When NaZnCoH6 [P312] is calculated with r²SCAN, the average electron effective mass is 0.90 m₀.
When C18H12N4 [P-1] (at p = 2 GPa) is calculated with rVV10, the average electron effective mass is 0.76 m₀.
When C34H24Te2 [C2/c] is calculated with rVV10, the average electron effective mass is 1.32 m₀.
When perfluoronaphthalene (C10F8) ([010] axis strained uniaxially by +1.6%) is calculated with HISS (remark: doubtful: the k-points may have missed a band edge, or a crossing of bands), the average electron effective mass is 7.42 m₀.
We ran r²SCAN on ZnIn4P4Se [R3m] (ε_biax = +2.4% in the (0001) plane, all other strains zero) and found that its average electron effective mass is 0.07 m₀.
When CaB2GeO6 [R-3] is calculated with AK13, the average electron effective mass is 1.47 m₀.
We ran r²SCAN+rVV10 on In2GaAl2N5 [I-4m2] and found that its average electron effective mass is 0.18 m₀.
When Mg3Zn3Se5Te [P3m1] is calculated with r²SCAN, the average electron effective mass is 0.17 m₀.
When InGaS3 [Cmc2_1] (ε_biax = +2.4% in the (010) plane, all other strains zero) is calculated with r²SCAN+rVV10, the average electron effective mass is 0.22 m₀.
When Ag4Cl2IBr [I-4] is calculated with AM05, the average electron effective mass is 0.24 m₀.
We ran HISS on C6H4S4 [P21/c] (remark: doubtful) and found that its average electron effective mass is 1.25 m₀.
When IrN2 (iridium pernitride) [P2_1/c] (uniaxially strained by +1% along [010], zero transverse strain) is calculated with MS1, the average electron effective mass is 1.47 m₀.
When C14H10Br2 [P2_1/c] (at p = 1.5 GPa) is calculated with r²SCAN (remark: doubtful: the result may have an error that comes from the set-up or the analysis), the average electron effective mass is 2.70 m₀.
We ran r²SCAN on MgZn2Cl6 [C2/m] (-1.5% biaxial strain in the (001) plane) (remark: doubtful) and found that its average electron effective mass is 0.46 m₀.
We ran mBJ on ZnAlInS2Te2 [C2] (remark: doubtful) and found that its average electron effective mass is 0.33 m₀.
We ran GGA-PBEsol on BaCuBiS3 [P21/m] (-0.75% uniaxial strain along [010]) (remark: doubtful) and found that its average electron effective mass is 0.53 m₀.
We ran GGA-PBEsol on RbKCu4Cl4I2 [Pm] (ε_biax = +4.5% in the (100) plane, all other strains zero) and found that its average electron effective mass is 0.37 m₀.
We ran HSE06+D3(BJ) on C2N4O4S3 [C2/c] (at 3 GPa) and found that its average electron effective mass is 2.45 m₀.
We ran GGA-PBEsol on Fr2AsOF5 [I4mm] (remark: doubtful: the cell isn't fully relaxed) and found that its average electron effective mass is 0.75 m₀.
In the lab, SiO2 (amorphous) shows an electron mass of 0.5 m_e (film, tunnelling effective mass, thermally grown thin oxide, Fowler-Nordheim tunnelling). We ran GGA-PBEsol on β-quartz silica and found that its average electron effective mass is 0.53 m₀.
When Pb2LiCuS2F2 [P-4m2] (-2.4% equibiaxial strain in (001)) is calculated with r²SCAN (remark: doubtful), the average electron effective mass is 0.33 m₀.
When BaYLiSe3 [P2_1/m] is calculated with DFT-LDA, the average electron effective mass is 0.42 m₀.
When cubic double perovskite lead indium niobate is calculated with GGA-PBEsol, the average electron effective mass is 0.27 m₀.
We ran r²SCAN on Rb2AgTlF6 [C2/m] ([100] axis strained uniaxially by -2%) and found that its average electron effective mass is 0.54 m₀.
We ran HISS+SOC on IFCl2 [P-1] and found that its average electron effective mass is 0.86 m₀.
When MgSiAsP [P1] (P1 configuration, 58% heteroatomic pairs) is calculated with GGA-PBEsol, the average electron effective mass is 0.35 m₀.
When CH4 (methane) [I-43m] (at p = 1.5 GPa) is calculated with r²SCAN+D3(BJ), the average electron effective mass is 0.62 m₀.
When AsOF [Cc] is calculated with PBEsol+D3, the average electron effective mass is 0.84 m₀.
We ran PBEsol+D3(BJ) on C6H17BiN2O5 [P-1] and found that its average electron effective mass is 1.79 m₀.
When Pb3Hg2S4Se [I-4m2] is calculated with revTPSS, the average electron effective mass is 0.77 m₀.
In experiments on SrO (Fm-3m) at ambient pressure, the electron mass is 0.77 m_e (polaron, Hall mobility). When CsCl-type strontium oxide (at p = 20 GPa) is calculated with TASK, the average electron effective mass is 0.48 m₀.
We ran r²SCAN on Mg3BN3 [P4/mmm] and found that its average electron effective mass is 0.30 m₀.